Formula; Case; Functional; Remark; log10 of the fractional coverage of physisorbed or chemisorbed intact molecules in equilibrium with the gas at 250 °C, not counting reactions
amorphous Si3N4 with 4.3 NH2 and 4.3 NH per nm²; "HfCl4 adsorbed on a full inhibitor layer of CF3COOH (bound by CF3COOH + NH2* → C2O2F3* + NH3; 3.4 per nm²), less one molecule per cell,, 1.16 nm² cell, gas at 10 Pa"; transition-state theory on ωB97M-V//r²SCAN+rVV10; "not checked against measurements; one patch of a glass that a learned potential made; the slab has a lower form; with estimated vibrations"; -2.5